Relaxed structures from a DFT study of Cl substituting for Sc at the coincidence interface of Al3Sc(111) with N-terminated wurtzite AlN(000-1)

They can include metastable forms and reference structures, such as a clean host or a free molecule. Learned potentials proposed many of the starting structures, and made any amorphous part.

A periodic cell (Al133ClN52Sc26), relaxed in r2SCAN with the first 42 atoms held:
212
Lattice="11.5584 0 0 -5.7792 10.0099 0 0.4357 -1.8215 26.6868" pbc="T T T"
Al 9.463 2.091 21.524
N 1.896 -0.734 21.646
N 5.02 0.044 21.645
N 8.093 0.797 21.587
N -0.288 1.554 21.588
N 5.932 3.157 21.632
N -2.54 3.924 21.591
N 0.586 4.606 21.641
N 3.678 5.422 21.628
N -1.651 6.96 21.646
N 4.521 8.515 21.634
N 2.839 2.342 21.706
N 6.767 6.238 21.708
N 1.432 7.695 21.701
Al 0.093 -0.245 22.242
Al 3.24 0.523 22.241
Al 6.345 1.363 22.238
Al 4.173 3.673 22.249
Al -1.172 5.153 22.244
Al 1.919 5.875 22.246
Al 4.947 6.727 22.242
Al -3.413 7.491 22.241
Al -0.34 8.261 22.237
Al 8.54 -0.987 22.253
Al 1.031 2.829 22.266
Al 7.252 4.425 22.26
Al 2.216 -0.417 24.783
Al 5.123 -0.433 24.786
Al 5.075 4.538 24.823
Al 2.209 4.629 24.821
Al -2.12 7.066 24.789
Al 3.72 7.064 24.816
Al 8.05 -0.421 24.884
Al 10.939 -0.405 24.853
Al 6.552 2.018 24.858
Al 0.74 2.106 24.886
Sc 3.612 2.074 24.883
Al 7.989 4.525 24.888
Al -0.712 4.599 24.859
Sc 6.587 7.032 24.88
Sc 0.801 7.121 24.885
Sc 9.444 2.069 24.973
Al 3.217 2.213 0.538
Al 1.756 4.745 0.541
Al 4.656 4.709 0.527
Al 0.31 7.234 0.523
Al 6.087 7.203 0.543
Al -4.008 9.735 0.539
Al -1.133 9.727 0.537
Al 1.794 9.726 0.541
Al 4.672 9.733 0.521
Sc 0.348 2.245 0.58
Sc 6.109 2.186 0.577
Al 9.012 2.211 0.576
Al -1.127 4.745 0.58
Al 7.528 4.708 0.578
Sc -2.599 7.235 0.583
Sc 3.211 7.226 0.577
Al 0.312 0.55 2.921
Sc 3.196 0.547 2.92
Al 6.09 0.541 2.921
Sc 8.986 0.538 2.919
Al 4.645 3.044 2.925
Al 7.531 3.046 2.945
Al -1.134 3.056 2.942
Al 1.754 3.058 2.918
Sc 6.075 5.548 2.932
Al -2.592 5.556 2.95
Sc 0.308 5.566 2.923
Al 3.196 5.558 2.926
Al 4.642 8.046 2.925
Al -4.035 8.052 2.924
Al -1.145 8.057 2.93
Al 1.755 8.056 2.926
Al 1.729 1.38 5.283
Al 4.628 1.379 5.284
Al 7.526 1.371 5.293
Al 10.409 1.375 5.293
Al 0.294 3.896 5.29
Sc 3.18 3.886 5.271
Al 6.067 3.888 5.317
Sc 8.958 3.884 5.33
Al -1.155 6.384 5.314
Al 1.74 6.385 5.303
Al 4.627 6.38 5.321
Al 7.5 6.38 5.325
Al -2.605 8.875 5.298
Sc 0.295 8.884 5.286
Al 3.191 8.877 5.297
Sc 6.07 8.876 5.275
Al 3.171 2.156 7.62
Sc 6.091 2.162 7.637
Sc 0.267 2.272 7.638
Al 1.738 -0.27 7.664
Al 4.547 -0.295 7.673
Al 7.476 -0.319 7.685
Al 10.408 -0.274 7.653
Al 8.946 2.209 7.689
Al -1.193 4.727 7.721
Al 1.738 4.717 7.657
Al 4.649 4.689 7.739
Sc -2.65 7.192 7.688
Al 0.248 7.211 7.674
Sc 3.165 7.228 7.676
Al 7.443 4.723 7.778
Al 6.05 7.197 7.772
Al 0.402 0.654 9.866
Al 4.567 2.716 9.876
Al 3.158 5.524 9.938
Al 5.909 0.357 10.019
Al 1.922 2.994 10.015
Al 7.493 3.013 10.021
Al 1.689 8.002 10.04
Al -1.321 8.095 9.955
Al 4.641 8.181 10.027
Sc 8.868 0.55 10.069
Al -1.2 3.069 10.116
Sc 0.301 5.49 10.076
Al -4.171 8.221 10.089
Al -2.706 5.53 10.193
Cl 5.798 5.261 11.576
Sc 3.254 0.574 11.961
Sc 0.046 -0.429 12.315
Al 6.51 1.552 12.307
Sc 3.707 3.869 12.257
Al -2.977 7.498 12.31
Sc 0.028 8.467 12.294
Al 0.761 2.645 12.376
Al 7.723 4.146 12.421
Al -1.227 4.968 12.421
Al 1.915 6.213 12.399
Al 9.568 2.04 12.486
Al 4.538 6.9 12.481
Al 2.948 9.028 12.458
N 3.266 0.559 14.155
N -3.375 7.463 14.227
N 6.397 1.352 14.277
N 1.027 2.868 14.316
N 4.12 3.653 14.313
N 7.288 4.402 14.291
N 5.025 6.717 14.334
N 8.577 -0.959 14.421
N 0.164 -0.243 14.41
N 9.491 2.059 14.431
N -1.169 5.161 14.351
N 1.909 5.952 14.362
N -0.279 8.279 14.359
Al 1.969 -0.738 14.801
Al 5.027 0.077 14.805
Al 2.81 2.328 14.806
Al 5.911 3.148 14.805
Al 6.826 6.205 14.793
Al -1.597 6.972 14.836
Al 8.139 0.821 14.912
Al -0.287 1.556 14.885
Al -2.498 3.872 14.883
Al 0.605 4.658 14.858
Al 3.685 5.438 14.881
Al 1.481 7.747 14.894
Al 4.585 8.514 14.898
N 1.957 -0.742 16.721
N 5.024 0.064 16.722
N 2.815 2.33 16.719
N 5.92 3.136 16.724
N 6.816 6.213 16.711
N -1.635 6.971 16.744
N 8.134 0.821 16.831
N -0.298 1.579 16.814
N -2.522 3.886 16.805
N 0.596 4.65 16.765
N 3.696 5.43 16.776
N 1.467 7.733 16.785
N 4.58 8.498 16.789
Al 8.577 -1.006 17.303
Al 0.164 -0.243 17.262
Al 3.256 0.552 17.292
Al 6.337 1.346 17.285
Al 9.482 2.094 17.339
Al 1.058 2.862 17.289
Al 4.138 3.625 17.274
Al 7.239 4.425 17.274
Al -1.174 5.185 17.285
Al 1.915 5.941 17.309
Al 5.04 6.706 17.298
Al -3.408 7.476 17.286
Al -0.31 8.267 17.277
N 8.556 -1.02 19.201
N 0.151 -0.253 19.172
N 3.241 0.551 19.198
N 6.32 1.338 19.182
N 1.072 2.856 19.191
N 4.139 3.627 19.185
N 7.226 4.442 19.18
N -1.175 5.194 19.184
N 1.909 5.932 19.209
N 5.024 6.71 19.201
N -3.422 7.475 19.196
N -0.315 8.263 19.193
N 9.472 2.094 19.335
Al 1.918 -0.744 19.743
Al 5.01 0.041 19.745
Al 8.051 0.742 19.678
Al -0.204 1.539 19.679
Al 5.912 3.142 19.74
Al -2.556 3.996 19.682
Al 0.593 4.64 19.747
Al 3.689 5.423 19.733
Al -1.639 6.98 19.741
Al 4.564 8.502 19.737
Al 2.836 2.347 19.774
Al 6.784 6.226 19.775
Al 1.446 7.709 19.766

A periodic cell (Al133ClN52Sc26), relaxed in r2SCAN with the first 42 atoms held:
212
Lattice="11.5584 0 0 -5.7792 10.0099 0 0.4357 -1.8215 26.6868" pbc="T T T"
Al 9.463 2.091 21.524
N 1.896 -0.734 21.646
N 5.02 0.044 21.645
N 8.093 0.797 21.587
N -0.288 1.554 21.588
N 5.932 3.157 21.632
N -2.54 3.924 21.591
N 0.586 4.606 21.641
N 3.678 5.422 21.628
N -1.651 6.96 21.646
N 4.521 8.515 21.634
N 2.839 2.342 21.706
N 6.767 6.238 21.708
N 1.432 7.695 21.701
Al 0.093 -0.245 22.242
Al 3.24 0.523 22.241
Al 6.345 1.363 22.238
Al 4.173 3.673 22.249
Al -1.172 5.153 22.244
Al 1.919 5.875 22.246
Al 4.947 6.727 22.242
Al -3.413 7.491 22.241
Al -0.34 8.261 22.237
Al 8.54 -0.987 22.253
Al 1.031 2.829 22.266
Al 7.252 4.425 22.26
Al 2.216 -0.417 24.783
Al 5.123 -0.433 24.786
Al 5.075 4.538 24.823
Al 2.209 4.629 24.821
Al -2.12 7.066 24.789
Al 3.72 7.064 24.816
Al 8.05 -0.421 24.884
Al 10.939 -0.405 24.853
Al 6.552 2.018 24.858
Al 0.74 2.106 24.886
Sc 3.612 2.074 24.883
Al 7.989 4.525 24.888
Al -0.712 4.599 24.859
Sc 6.587 7.032 24.88
Sc 0.801 7.121 24.885
Sc 9.444 2.069 24.973
Al 3.24 2.235 0.54
Al 4.677 4.729 0.523
Al 1.777 4.767 0.544
Al 6.111 7.226 0.542
Al 0.334 7.253 0.528
Al -1.11 9.748 0.537
Al 1.816 9.746 0.539
Al -3.984 9.757 0.536
Al 4.696 9.754 0.522
Sc 6.134 2.208 0.578
Al 9.036 2.231 0.578
Sc 0.371 2.265 0.581
Al 7.552 4.729 0.577
Al -1.103 4.765 0.581
Sc 3.237 7.248 0.577
Sc -2.578 7.257 0.581
Al 0.355 0.591 2.929
Sc 3.238 0.588 2.92
Al 6.133 0.581 2.918
Sc 9.029 0.579 2.922
Al -1.088 3.095 2.949
Al 1.795 3.097 2.923
Al 4.683 3.083 2.92
Al 7.577 3.083 2.941
Al -2.544 5.593 2.947
Sc 0.351 5.603 2.932
Al 3.232 5.596 2.926
Sc 6.116 5.587 2.921
Al -3.992 8.095 2.921
Al -1.102 8.095 2.927
Al 1.8 8.092 2.925
Al 4.684 8.091 2.925
Al 1.792 1.446 5.296
Al 4.693 1.439 5.282
Al 7.589 1.424 5.287
Al 10.469 1.434 5.316
Sc 3.235 3.941 5.272
Al 6.129 3.934 5.29
Sc 9.026 3.937 5.33
Al 0.359 3.952 5.326
Al -1.082 6.439 5.319
Al 1.794 6.439 5.323
Al 4.675 6.436 5.297
Al 7.566 6.434 5.296
Al -2.536 8.941 5.285
Sc 0.36 8.939 5.271
Al 3.243 8.937 5.3
Sc 6.13 8.939 5.287
Al 4.643 -0.202 7.622
Sc 6.197 2.254 7.633
Al 4.703 4.758 7.648
Sc -2.591 7.277 7.641
Al 1.835 -0.165 7.675
Al 7.578 -0.241 7.657
Al 10.485 -0.195 7.677
Sc 0.358 2.322 7.686
Al 3.259 2.255 7.657
Al 9.053 2.291 7.719
Al 7.583 4.779 7.688
Al 0.319 7.264 7.737
Sc 3.262 7.278 7.677
Al 6.128 7.318 7.684
Al -1.045 4.824 7.776
Al 1.792 4.794 7.771
Al 4.728 2.945 9.854
Al 1.788 8.134 9.935
Al -1.355 8.315 9.883
Al 5.991 0.458 10.015
Al 0.469 0.72 9.956
Al 3.349 5.524 10.023
Al -2.549 5.626 10.028
Al 4.668 8.169 10.05
Al -4.072 8.342 10.017
Sc 8.962 0.615 10.078
Al 2.011 3.121 10.094
Al 7.619 3.121 10.108
Sc 6.188 5.674 10.064
Al -1.053 3.195 10.187
Cl 0.253 5.976 11.57
Sc 3.24 0.524 11.959
Sc 0.125 -0.625 12.308
Al 0.793 2.449 12.326
Sc 3.985 3.797 12.301
Al -3.282 7.244 12.287
Sc 0.083 8.483 12.256
Al 6.31 1.629 12.377
Al 9.308 2.186 12.428
Al -1.661 4.857 12.421
Al 4.927 6.569 12.441
Al 3.003 8.879 12.412
Al 7.148 4.323 12.475
Al 2.294 6.258 12.483
N 3.233 0.518 14.154
N 0.964 2.811 14.249
N -3.425 7.428 14.248
N 6.359 1.294 14.321
N -1.234 5.123 14.291
N 1.9 5.92 14.335
N -0.303 8.241 14.312
N 0.126 -0.272 14.384
N 9.434 2.05 14.361
N 4.081 3.608 14.386
N 7.203 4.389 14.416
N 5.028 6.688 14.395
N 2.799 9.011 14.385
Al 1.938 -0.767 14.806
Al 4.993 0.028 14.809
Al 2.76 2.291 14.795
Al 0.557 4.621 14.799
Al -1.637 6.945 14.804
Al 8.116 0.777 14.885
Al -0.35 1.523 14.862
Al 5.865 3.097 14.858
Al 8.986 3.846 14.882
Al 3.679 5.403 14.896
Al 6.796 6.187 14.878
Al 1.461 7.722 14.874
Al 4.564 8.472 14.902
N 1.927 -0.763 16.723
N 4.994 0.026 16.725
N 2.77 2.302 16.713
N 0.569 4.627 16.718
N -1.655 6.946 16.723
N 8.119 0.795 16.812
N -0.336 1.559 16.789
N 5.888 3.098 16.767
N -2.546 3.859 16.804
N 3.671 5.412 16.79
N 6.797 6.2 16.774
N 1.445 7.713 16.766
N 4.559 8.481 16.795
Al 8.557 -1.026 17.301
Al 0.138 -0.259 17.263
Al 3.228 0.531 17.291
Al 6.317 1.31 17.285
Al 9.454 2.071 17.341
Al 1.022 2.842 17.276
Al 4.103 3.598 17.274
Al 7.213 4.397 17.282
Al -1.196 5.162 17.271
Al 1.888 5.918 17.297
Al 5.014 6.69 17.313
Al -3.421 7.461 17.298
Al -0.332 8.238 17.275
N 8.541 -1.034 19.199
N 0.139 -0.261 19.171
N 3.228 0.541 19.198
N 6.311 1.316 19.183
N 1.052 2.847 19.18
N 4.119 3.613 19.188
N 7.215 4.426 19.188
N -1.186 5.182 19.174
N 1.889 5.919 19.2
N 5.007 6.701 19.213
N -3.427 7.468 19.205
N -0.326 8.247 19.191
N 9.46 2.08 19.334
Al 1.908 -0.752 19.745
Al 4.999 0.027 19.743
Al 8.04 0.729 19.683
Al -0.216 1.529 19.681
Al 5.899 3.127 19.736
Al -2.568 3.987 19.68
Al 0.579 4.63 19.747
Al 3.674 5.411 19.732
Al -1.648 6.968 19.744
Al 4.551 8.493 19.738
Al 2.821 2.337 19.772
Al 6.774 6.215 19.772
Al 1.434 7.696 19.766

A periodic cell (Al133ClN52Sc26), relaxed in r2SCAN with the first 42 atoms held:
212
Lattice="11.5584 0 0 -5.7792 10.0099 0 0.4357 -1.8215 26.6868" pbc="T T T"
Al 9.463 2.091 21.524
N 1.896 -0.734 21.646
N 5.02 0.044 21.645
N 8.093 0.797 21.587
N -0.288 1.554 21.588
N 5.932 3.157 21.632
N -2.54 3.924 21.591
N 0.586 4.606 21.641
N 3.678 5.422 21.628
N -1.651 6.96 21.646
N 4.521 8.515 21.634
N 2.839 2.342 21.706
N 6.767 6.238 21.708
N 1.432 7.695 21.701
Al 0.093 -0.245 22.242
Al 3.24 0.523 22.241
Al 6.345 1.363 22.238
Al 4.173 3.673 22.249
Al -1.172 5.153 22.244
Al 1.919 5.875 22.246
Al 4.947 6.727 22.242
Al -3.413 7.491 22.241
Al -0.34 8.261 22.237
Al 8.54 -0.987 22.253
Al 1.031 2.829 22.266
Al 7.252 4.425 22.26
Al 2.216 -0.417 24.783
Al 5.123 -0.433 24.786
Al 5.075 4.538 24.823
Al 2.209 4.629 24.821
Al -2.12 7.066 24.789
Al 3.72 7.064 24.816
Al 8.05 -0.421 24.884
Al 10.939 -0.405 24.853
Al 6.552 2.018 24.858
Al 0.74 2.106 24.886
Sc 3.612 2.074 24.883
Al 7.989 4.525 24.888
Al -0.712 4.599 24.859
Sc 6.587 7.032 24.88
Sc 0.801 7.121 24.885
Sc 9.444 2.069 24.973
Al 3.249 2.204 0.537
Al 1.787 4.736 0.543
Al 4.686 4.699 0.523
Al 0.342 7.225 0.523
Al 6.119 7.196 0.54
Al -3.975 9.726 0.537
Al -1.1 9.717 0.539
Al 1.826 9.716 0.542
Al 4.702 9.724 0.526
Sc 0.382 2.234 0.579
Sc 6.142 2.178 0.579
Al 9.044 2.201 0.578
Al -1.095 4.734 0.578
Al 7.559 4.699 0.578
Sc -2.569 7.224 0.581
Sc 3.245 7.215 0.577
Al 0.369 0.536 2.926
Sc 3.256 0.531 2.92
Al 6.151 0.526 2.924
Sc 9.043 0.523 2.931
Al -1.075 3.035 2.945
Al 1.814 3.04 2.92
Al 4.702 3.025 2.928
Al 7.59 3.023 2.948
Al -2.531 5.535 2.943
Sc 0.368 5.549 2.92
Al 3.252 5.538 2.925
Sc 6.133 5.53 2.922
Al -3.977 8.037 2.918
Al -1.084 8.043 2.921
Al 1.818 8.043 2.926
Al 4.696 8.035 2.925
Al 7.61 1.341 5.323
Al 10.486 1.345 5.318
Al 1.819 1.354 5.285
Al 4.724 1.352 5.297
Al 0.377 3.868 5.294
Sc 3.265 3.859 5.284
Al 6.155 3.853 5.314
Sc 9.043 3.852 5.328
Al -1.068 6.362 5.29
Al 1.823 6.37 5.297
Al 4.707 6.36 5.3
Al 7.585 6.351 5.29
Al -2.512 8.853 5.283
Sc 0.384 8.864 5.273
Al 3.268 8.864 5.321
Sc 6.15 8.855 5.274
Al 1.874 -0.295 7.626
Sc 0.408 2.228 7.64
Sc -2.556 7.14 7.636
Al 0.36 7.183 7.647
Al 4.692 -0.327 7.659
Al 10.499 -0.285 7.739
Al 3.309 2.121 7.671
Sc 6.202 2.152 7.685
Al 7.608 4.646 7.72
Al -1.061 4.676 7.687
Al 1.864 4.668 7.683
Al 4.737 4.652 7.675
Sc 3.263 7.17 7.675
Al 6.151 7.19 7.657
Al 7.626 -0.325 7.77
Al 9.071 2.119 7.774
Al 0.681 0.632 9.884
Al 4.746 8.019 9.937
Al -1.226 8.066 9.859
Al 4.756 2.849 9.951
Al -1.037 3.014 10.027
Al 2.066 2.971 10.017
Al 3.329 5.505 10.043
Al 1.697 7.969 10.021
Al -4.012 8.213 10.014
Al 6.07 0.321 10.088
Sc 0.412 5.437 10.062
Al -2.514 5.468 10.109
Sc 6.2 5.558 10.076
Al 7.666 2.929 10.188
Cl 9.428 0.411 11.579
Sc 3.212 0.558 11.958
Sc 0.124 -0.696 12.268
Al 6.106 1.703 12.325
Al 0.727 2.837 12.301
Sc 3.764 3.826 12.296
Sc -0.106 8.29 12.3
Al 9.423 2.626 12.426
Al 7.407 4.473 12.419
Al 1.816 6.085 12.441
Al 4.764 6.595 12.398
Al -3.132 7.356 12.358
Al -1.228 5.273 12.475
Al 2.855 8.523 12.495
N 3.21 0.565 14.153
N 6.336 1.376 14.25
N 0.102 -0.233 14.334
N 9.431 2.126 14.299
N 0.956 2.871 14.269
N 7.22 4.439 14.349
N -3.461 7.489 14.291
N 8.551 -0.978 14.353
N 4.073 3.653 14.361
N -1.206 5.205 14.419
N 1.872 5.93 14.395
N 4.991 6.706 14.362
N -0.325 8.296 14.385
Al 1.909 -0.714 14.81
Al 4.982 0.088 14.798
Al 8.105 0.836 14.82
Al -0.358 1.569 14.827
Al 2.747 2.331 14.8
Al 5.865 3.167 14.838
Al -2.561 3.924 14.882
Al 0.554 4.655 14.882
Al 3.651 5.442 14.9
Al 6.767 6.227 14.852
Al -1.661 7.01 14.856
Al 1.43 7.742 14.89
Al 4.55 8.5 14.882
N 1.908 -0.719 16.725
N 4.989 0.078 16.719
N 2.765 2.337 16.714
N 5.888 3.14 16.744
N 8.111 0.828 16.761
N -0.349 1.586 16.767
N -2.559 3.892 16.804
N 0.565 4.649 16.78
N 3.665 5.438 16.795
N 6.78 6.225 16.757
N -1.675 6.994 16.766
N 1.44 7.742 16.78
N 4.55 8.51 16.774
Al 8.549 -0.991 17.288
Al 0.122 -0.227 17.261
Al 3.221 0.565 17.291
Al 6.317 1.348 17.272
Al 9.444 2.099 17.326
Al 1.014 2.86 17.287
Al 4.1 3.628 17.275
Al 7.207 4.432 17.287
Al -1.209 5.197 17.28
Al 1.885 5.946 17.312
Al 5.005 6.716 17.31
Al -3.444 7.496 17.299
Al -0.339 8.281 17.275
N 8.539 -1.01 19.189
N 0.129 -0.243 19.168
N 3.225 0.557 19.198
N 6.313 1.338 19.172
N 1.048 2.854 19.187
N 4.118 3.628 19.188
N 7.209 4.445 19.189
N -1.195 5.199 19.183
N 1.889 5.938 19.211
N 5.002 6.72 19.209
N -3.441 7.487 19.206
N -0.329 8.27 19.193
N 9.454 2.094 19.325
Al 1.902 -0.736 19.744
Al 4.998 0.045 19.742
Al 8.037 0.745 19.685
Al -0.222 1.542 19.683
Al 5.897 3.143 19.738
Al -2.572 4 19.682
Al 0.574 4.644 19.744
Al 3.671 5.426 19.733
Al -1.655 6.986 19.739
Al 4.545 8.509 19.738
Al 2.819 2.35 19.774
Al 6.767 6.233 19.775
Al 1.431 7.715 19.764

A slab (Al133ClN52Sc26, net moment 6.4 μB), relaxed in r2SCAN with the first 42 atoms held:
212
Lattice="11.5584 0 0 -5.7792 10.0099 0 0 0 37.7" pbc="T T F"
N 8.093 0.797 13.529
N -0.288 1.554 13.53
Al 9.463 2.091 13.466
N 9.018 3.924 13.533
N 5.02 0.044 13.587
N 2.839 2.342 13.647
N 5.932 3.157 13.574
N 0.586 4.606 13.583
N 3.678 5.422 13.57
N 6.767 6.238 13.65
N -1.651 6.96 13.588
N 1.432 7.695 13.643
N 4.521 8.515 13.576
N -3.883 9.276 13.588
Al 3.24 0.523 14.183
Al 6.345 1.363 14.18
Al 1.031 2.829 14.208
Al 4.173 3.673 14.19
Al 7.252 4.425 14.202
Al -1.172 5.153 14.186
Al 1.919 5.875 14.188
Al 4.947 6.727 14.184
Al -3.413 7.491 14.183
Al -0.34 8.261 14.179
Al 2.761 9.023 14.195
Al 5.872 9.765 14.184
Al -2.12 7.066 16.731
Al -3.563 9.593 16.725
Al -0.656 9.577 16.728
Al 6.552 2.018 16.8
Al 0.74 2.106 16.828
Sc 3.612 2.074 16.824
Al 5.075 4.538 16.765
Al 7.989 4.525 16.83
Al -0.712 4.599 16.801
Al 2.209 4.629 16.763
Sc 6.587 7.032 16.822
Sc 0.801 7.121 16.827
Al 3.72 7.064 16.758
Al 2.271 9.589 16.826
Al 5.16 9.605 16.795
Sc 9.444 2.069 16.915
N 3.24 0.551 6.541
N 4.124 3.631 6.534
N 1.892 5.927 6.54
N 5.008 6.716 6.501
N -3.432 7.481 6.542
N -0.328 8.248 6.52
N 6.351 1.312 6.553
N 0.998 2.846 6.589
N 7.237 4.399 6.554
N -1.213 5.17 6.565
N 2.786 9.017 6.559
N 5.895 9.795 6.615
Al 5.07 0.016 6.835
N 9.461 2.09 6.814
Al 0.519 4.604 6.849
Al -1.601 6.952 6.842
Al 4.616 8.488 6.845
Al 8.087 0.833 6.873
Al -0.296 1.562 6.859
Al 2.733 2.363 6.863
Al 5.918 3.054 6.857
Al 9.06 3.909 6.874
Al 3.721 5.473 6.853
Al 6.729 6.217 6.851
Al 1.394 7.744 6.859
Al -3.928 9.295 6.878
N 4.981 0.037 8.81
Al 9.452 2.083 8.831
N 2.842 2.329 8.798
N 5.895 3.166 8.797
N 0.59 4.684 8.816
N 3.657 5.402 8.799
N 6.806 6.215 8.793
N -1.682 6.985 8.814
N 1.465 7.715 8.797
N 4.523 8.494 8.816
N -3.842 9.263 8.815
N 8.104 0.756 8.888
N 8.976 3.917 8.888
N -0.307 1.581 8.966
Al 6.319 1.326 9.182
Al 1.042 2.874 9.186
Al -1.202 5.192 9.194
Al 5 6.709 9.203
Al -0.334 8.254 9.205
Al 5.893 9.767 9.172
Al 3.244 0.541 9.296
Al 4.126 3.63 9.287
Al 7.218 4.434 9.29
Al 1.899 5.936 9.291
Al -3.424 7.479 9.295
Al 2.779 8.988 9.296
N 6.309 1.343 11.149
N 3.227 0.55 11.217
N 1.07 2.87 11.162
N 4.128 3.632 11.203
N 7.208 4.442 11.202
N -1.182 5.19 11.159
N 1.904 5.939 11.21
N 5.007 6.704 11.169
N -3.436 7.475 11.218
N -0.317 8.253 11.179
N 2.762 8.981 11.209
N 5.908 9.738 11.151
Al 8.073 0.78 11.544
Al -0.274 1.557 11.46
N 9.448 2.096 11.456
Al 5.014 0.04 11.64
Al 9.009 3.947 11.551
Al 0.578 4.636 11.643
Al -1.644 6.965 11.643
Al 4.556 8.501 11.639
Al 2.809 2.349 11.678
Al 5.908 3.13 11.656
Al 3.682 5.429 11.652
Al 6.768 6.224 11.681
Al 1.436 7.714 11.678
Al -3.891 9.273 11.657
Al 5.121 7.924 19.15
Sc 0.804 0.428 19.222
Al 3.675 0.388 19.169
Sc 6.567 0.368 19.218
Al 9.471 0.385 19.202
Al -0.662 2.932 19.206
Al 2.206 2.934 19.172
Al 5.117 2.894 19.152
Al 7.975 2.897 19.205
Sc -2.149 5.419 19.225
Al 0.765 5.408 19.152
Sc 3.67 5.409 19.224
Al 6.542 5.381 19.173
Al -3.548 7.926 19.17
Al -0.684 7.911 19.167
Al 2.254 7.908 19.169
Al 5.11 1.234 21.549
Al 0.783 8.74 21.549
Sc 3.675 8.74 21.549
Al -0.655 1.239 21.568
Al 2.222 1.242 21.56
Al 8.003 1.233 21.564
Al -2.115 3.749 21.573
Al 3.665 3.745 21.557
Sc 6.547 3.732 21.555
Sc 0.78 3.753 21.553
Al -3.562 6.241 21.565
Al -0.673 6.243 21.554
Al 2.232 6.241 21.554
Al 5.117 6.239 21.564
Al -4.995 8.748 21.561
Sc -2.109 8.744 21.552
Al 0.777 2.074 23.926
Sc 3.665 2.078 23.923
Al 6.561 2.083 23.931
Sc 9.453 2.074 23.94
Al -0.665 4.573 23.938
Al 2.229 4.579 23.919
Al 5.115 4.58 23.922
Al 8.004 4.575 23.933
Al -2.115 7.07 23.92
Sc 0.783 7.076 23.907
Al 3.68 7.069 23.909
Al -3.562 9.579 23.911
Al -0.663 9.584 23.909
Al 2.229 9.582 23.918
Al 5.119 9.58 23.917
Sc 6.564 7.074 23.952
Al -0.681 7.912 26.247
Al 2.238 7.905 26.248
Sc 0.778 0.394 26.273
Al 3.656 0.381 26.25
Sc 6.567 0.419 26.252
Al 9.462 0.423 26.298
Al -0.687 2.902 26.342
Al 2.224 2.905 26.303
Al 5.122 2.938 26.281
Al 8.003 2.925 26.327
Sc -2.11 5.407 26.29
Al 0.786 5.418 26.291
Sc 3.68 5.418 26.282
Al 6.567 5.388 26.337
Al -3.553 7.897 26.333
Al 5.119 7.907 26.302
Al 4.989 1.306 28.467
Al 0.779 8.649 28.457
Al -0.629 6.26 28.605
Sc 3.628 8.757 28.606
Al 2.216 1.228 28.651
Al 8.152 1.346 28.67
Sc 0.788 3.747 28.662
Al 3.664 3.796 28.69
Al 2.267 6.248 28.678
Al -4.993 8.703 28.707
Sc -2.052 8.762 28.692
Al -0.678 1.226 28.766
Sc 6.529 3.682 28.768
Al -2.098 3.769 28.832
Al -3.58 6.22 28.762
Al 5.159 6.254 28.774
Al 6.4 0.356 30.465
Sc 3.824 2.012 30.941
Al -2.165 6.961 30.946
Sc 0.776 7.314 30.924
Al 5.177 9.509 30.864
Al -0.544 4.769 31.009
Al 3.734 7.058 30.96
Al -3.647 9.506 31.01
Al 0.904 1.932 31.056
Al 2.239 4.655 31.148
Al 4.935 4.656 31.052
Cl -3.527 7.707 32.675
